Calculated properties

HCl on α-cristobalite SiO2(101) with 4.9 single silanols per nm², coverage 0.61 per nm², intact / ωB97M-V//r2SCAN+rVV10 (remark: the same calculation in r2SCAN+rVV10 missed its lab check) / adsorption energy (negative if bound): -0.33 eV